{"compound": "bare Ta(110) substrate", "system": "ordered monolayer of the phosphonic acid C11H23O3P (R-PO(OH)2 → RPO3H* + ½ H2, R = undec-10-enyl), grafting density 3.72 molecules/nm², 2 per simulation cell", "method": "BEEF-vdW on rev-vdW-DF2 geometries", "remark": "this kind of calculation missed its lab check; such changes were mostly too negative", "coating-induced work function change [eV]": -2.06}